formula & space group & functional & wavelength (dip in reflectance) [nm] & reflectance (dip in reflectance) [%] \\
\hline
LaTe$_2$ & P4/nmm & r2SCAN+rVV10 & 660 & 24 \\
EuGa$_4$ & I4/mmm & r2SCAN & 650 & 57 \\